Q: What does r2SCAN+rVV10 give for the reaction Si-H + HF → Si-F + H2 of one molecule with one Si-H bond in hydrogenated amorphous silicon nitride (SiN:H) with 20% H (modelled as Si44N62H26) (at one 1.47 Å bond picked as typical, with the attacked Si bonded to H at 1.47, N at 1.74, N at 1.75 and N at 1.77 Å, and the leaving H to 1 Si, in the product) (remark: the glass is a bond-switching model)?
A: The separation between the Si under attack and the incoming molecule's F is 1.60 Å.

Q: What does vdW-DF2 give for SiBr4 adsorbed on bare W(110) (coverage 0.88 per nm², reacted: split into SiBr (on W) and 3 × Br (on W), 3 Br-Si bonds opened) (remark: the same calculation in r2SCAN+rVV10 missed its lab check)?
A: The ΔE_ads, reactive, from the gas phase (exothermic < 0) is -4.68 eV.

Task: estimate the PBEsol on r2SCAN+rVV10 geometries result for a short-circuited IrAl/BaTiO₃/IrAl (001) heterostructure with Ir-terminated IrAl and with BaTiO₃ in the tetragonal P4mm phase (17 cation layers, TiO₂-terminated, CsCl-type IrAl strained to match the film, abrupt interfaces, single domain) (remark: not checked against measurements; the electrode is strained by up to 6.2%; carriers spilled into the film in r2SCAN+rVV10, so barriers and fields reflect a pinned band edge, not the interface).
Answer: E⊥ in the film (normal to the film plane, negative if opposing P) -1.4 MV/cm

Task: estimate the binary-encounter-Bethe (BEB) theory on Hartree-Fock orbitals with an ωB97M-V threshold result for gaseous Ta(OMe)5 (name: pentamethoxotantalum) (remark: not checked against measurements; Hartree-Fock's electronic state may differ from DFT's).
Answer: total electron-impact ionization cross section at 10 eV 0.0576 Å², total electron-impact ionization cross section at 12 eV 0.496 Å², total electron-impact ionization cross section at 15 eV 2.35 Å², total electron-impact ionization cross section at 20 eV 6.94 Å², total electron-impact ionization cross section at 30 eV 15.0 Å² and total electron-impact ionization cross section at 50 eV 22.6 Å²

Q: What does LAK ΔSCF on r2SCAN geometries give for the O atom (of those within 4 Å) whose 1s level changes most at an O vacancy (charge +2) in a-InGaZnO (In:Ga:Zn = 3:1:1) (remark: not checked against measurements; a learned potential made the glass; some sites aren't minima in HSE06; some sites include a lasting rearrangement of the glass)?
A: The 1σ width of the O 1s core-level shift (CLS) distribution for 16 sites is 0.39 eV.

Task: estimate the LDA on r2SCAN+rVV10 geometries result for a freestanding Hf₀.₅Zr₀.₅O₂ membrane with (100) faces and 6 cation layers, derived from the centrosymmetric Pbcn polymorph (layered order with alternate Hf and Zr planes, 4.9 × 5.7 × 5.2 Å reference cell for indices, +3% biaxial lattice strain, no surface passivation) (remark: not checked against measurements).
Answer: specific surface energy (mean of both faces, relative to the equally strained crystal) 1.78 J/m2, energy relative to the unstrained bulk monoclinic (P21/c) phase 827.9 meV per cation, parent-crystal energy at the film's strain, referenced to the bulk monoclinic P21/c phase at zero strain 246.2 meV per cation and absolute vacuum-level difference between the two surfaces 0.00 eV

Task: estimate the r2SCAN+rVV10 result for Ca-doped wurtzite Al₀.₆₇Sc₀.₃₃N with 18.8% cation substitution and compensating N vacancies on 6.25% of N sites (σ = 0, single SQS configuration, Al₂₃Sc₁₆Ca₉N₄₅).
Answer: effective coordination of N atoms 3.5 and average length of bonds to N 1.982 Å

Task: estimate the PBEsol on HSE06 geometries result for zinc at a substitutional site complexed with germanium at a substitutional site in diamond cubic silicon (charge +1, spin 3/2, about C3v symmetry, nucleus: Si with 4 Si at 2.36 Å, 5.95 Å from the atom with the most spin, mean of 6 alike) (remark: the ground state is unsure; probably depends on the cell's size; sensitive to the k-mesh; the isotropic part lacks core polarization).
Answer: A_iso(²⁹Si) -2.41 MHz and axial spin-dipolar term b of the ²⁹Si A-tensor (A∥ = a_iso + 2b) -1.22 MHz